Calculated properties

| compound | space group | system | theory | remark | result |
|---|---|---|---|---|---|
| Lu2ZnS4 | P63mc | - | DFT (r2SCAN) | - | formation energy from the elements -1.92 eV per atom |
| Na2CuO2 | Immm | - | r2SCAN+U | - | G 26 GPa; modulus of elasticity 70 GPa |
| MgTaVCoIr2Sb3 | Pna21 | - | DFT (r2SCAN) | - | G 45 GPa; modulus of elasticity 121 GPa |
| Ir3Ge | I4/mcm | - | DFT (r2SCAN) | - | bulk modulus K 303 GPa |
| AgGa2Si2AsP4 | P21 | - | hybrid DFT (HSE06) | - | BTE-calculated a-axis lattice thermal conductivity κL at T = 300 K at the HSE06 level 11.81 W m-1 K-1; HSE06-BTE κl ∥ b at 300 K 13.50 W m-1 K-1; lattice thermal conductivity along the c axis at 300 K (BTE, HSE06) 11.58 W m-1 K-1; HSE06 BTE mean free path Λ50 at 50% thermal conductivity accumulation at 300 K 412.9 nm; mean lattice contribution to the thermal conductivity at 300 K with all elements monoisotopic (Boltzmann equation, HSE06) 12.36 W m-1 K-1; 4ph share of the total scattering rate of heat-carrying phonons at 300 K (HSE06 phonon BTE) 6.0 % |
| La6Al14Sn18Ge2Sb19 | P-3m1 | - | r2SCAN, with independent particles | - | film k at 365 nm 2.45; Re(ñ) of the film at 365 nm 3.88 |
| Bi3Ni2TaO9 | P3c1 | temperature: 300 | Boltzmann equation in PET-OMat, on a structure that the potential relaxed and DFT didn't | without scattering by spins | BTE-calculated LTC along the b axis at 300 K using a machine-learning force field (MLFF) 1.54 W m-1 K-1; lattice thermal conductivity along the c axis at 300 K (BTE, MLIP) 2.00 W m-1 K-1 |
| MgGa2SiAs4 | I-42m | - | HSEsol | - | computed band gap 1.57 eV |
| Co3AlO6 | R3 | - | hybrid DFT (HSE06) | - | computed direct gap Eg^dir 3.94 eV |
| DyLuIrAu | F-43m | - | DFT (r2SCAN) | - | V/N 20.6 Å3/atom |
| barium gallate | Cm | - | r2SCANh | - | formation energy from the elements -2.46 eV per atom |
| CdZnP4 | Pc | - | r2SCAN+rVV10 | - | G 37 GPa; modulus of elasticity 95 GPa |